First-principles data

alpha-quartz SiO2 (space group P3221), Ge-B pair (Ge_Si–B_Si), charge +1, spin 1, about C1 symmetry, nucleus: O with 1 B at 1.41 Å and 1 Si at 1.66 Å, 2.2 Å from the atom with the most spin by r²SCAN on HSE06 geometries (remark: HSE06, which gave the structure, may spread the hole too far) → quadrupolar coupling constant χ of oxygen-17 5.50 MHz, spin-up minus spin-down electron count in the atom's Voronoi cell 0.325 electrons
monoclinic HfO2, Fe interstitial (Fe_i), charge +1, spin 3/2, about Ci symmetry, nucleus: O with 4 Hf at 2.16 to 2.26 Å, 3.11 Å from the atom with the most spin, mean of 2 alike by PBEsol on HSE06 geometries (remark: the sign means little, as η is near 1) → quadrupolar coupling constant χ of oxygen-17 0.46 MHz
InGaZnO4 (space group P2/m), Au at the Ga position (Au_Ga), Ga and Zn ordered in rows, charge +1, spin 1/2, about Cs symmetry, nucleus: O with 2 Ga at 1.90 Å and 1 Zn at 2.02 Å, 2.64 Å from the atom with the most spin, mean of 2 alike by r²SCAN on HSE06 geometries → quadrupolar coupling constant χ of oxygen-17 4.73 MHz, spin-up minus spin-down electron count in the atom's Voronoi cell 0.024 electrons
β-Ga2O3, C-C pair (C_O–C_O), charge -1, spin 1/2, on the O site with 3 Ga at a mean 1.87 Å and the O site with 3 Ga at a mean 1.87 Å, about C2h symmetry, nucleus: O with 3 Ga at 1.83 to 1.95 Å, 3.13 Å from the atom with the most spin, mean of 4 alike by r²SCAN on HSE06 geometries → quadrupolar coupling constant χ of oxygen-17 6.55 MHz, spin-up minus spin-down electron count in the atom's Voronoi cell 0.020 electrons
B4 ZnO, Cu at the Zn position (Cu_Zn), charge +1, spin 1, about C1 symmetry, nucleus: O with 1 Cu at 1.89 Å and 3 Zn at 2.03 to 2.04 Å, 1.89 Å from the atom with the most spin, mean of 2 alike by r²SCAN on HSE06 geometries → quadrupolar coupling constant χ of oxygen-17 -3.74 MHz, spin-up minus spin-down electron count in the atom's Voronoi cell 0.220 electrons
sapphire (Al2O3), Al-site vacancy (V_Al), charge +2, spin 3/2, about C1 symmetry, nucleus: O with 3 Al at 1.85 to 1.95 Å, 3.06 Å from the atom with the most spin by r²SCAN on HSE06 geometries (remark: a lower, rearranged state exists; the state is in doubt) → quadrupolar coupling constant χ of oxygen-17 -10.0 MHz, spin-up minus spin-down electron count in the atom's Voronoi cell 0.658 electrons
hafnon (HfSiO4), vacancy-vacancy pair (V_Si–V_O), charge -3, spin 1/2, about Cs symmetry, nucleus: O with 1 Si at 1.63 Å and 2 Hf at 2.19 Å, 2.19 Å from the atom with the most spin by r²SCAN on HSE06 geometries → quadrupolar coupling constant χ of oxygen-17 -3.31 MHz, spin-up minus spin-down electron count in the atom's Voronoi cell 0.074 electrons
monoclinic ZrO2 (space group P21/c), Ti at the Zr position (Ti_Zr), charge +2, spin 1, about C1 symmetry, nucleus: O with 1 Ti at 1.89 Å and 2 Zr at 2.21 to 2.41 Å, 2.54 Å from the atom with the most spin by r²SCAN on HSE06 geometries (remark: a lower, rearranged state exists) → quadrupolar coupling constant χ of oxygen-17 -2.54 MHz, spin-up minus spin-down electron count in the atom's Voronoi cell 0.325 electrons
rutile TiO2 (space group P42/mnm), Fe at the Ti position (Fe_Ti), charge 0, spin 2, about D2h symmetry, nucleus: O with 2 Ti at 1.88 to 1.89 Å and 1 Fe at 2.05 Å, 2.05 Å from the atom with the most spin, mean of 2 alike by r²SCAN on HSE06 geometries → quadrupolar coupling constant χ of oxygen-17 -2.21 MHz, spin-up minus spin-down electron count in the atom's Voronoi cell 0.080 electrons
hexagonal La2O3 (space group P-3m1), Al at the La position (Al_La), charge +1, spin 1/2, about Cs symmetry, nucleus: O with 1 Al at 1.80 Å and 3 La at 2.53 to 2.72 Å, 3.01 Å from the atom with the most spin, mean of 2 alike by r²SCAN on HSE06 geometries → quadrupolar coupling constant χ of oxygen-17 -1.31 MHz, spin-up minus spin-down electron count in the atom's Voronoi cell 0.049 electrons
4H-SiC (space group P63mc), O on C's site next to O on C's site, 4H polytype, charge +1, spin 1/2, on the hexagonal site of C and the hexagonal site of C, about C1 symmetry, nucleus: O with 2 Si at 1.68 to 1.71 Å, part of the defect, 2.32 Å from the atom with the most spin by PBEsol on HSE06 geometries (remark: this charge is never the stable one; the sign means little, as η is near 1) → quadrupolar coupling constant χ of oxygen-17 4.53 MHz